Calculations on nitrogen interstitial impurity at the (110) twin interface in MnP-type NiSi (solute coverage of one atom per 0.68 nm²) with PBEsol (remark: not checked against measurements) yield a segregation energy from an interstitial site in bulk NiSi (negative if bound) (most stable site) of -0.49 eV.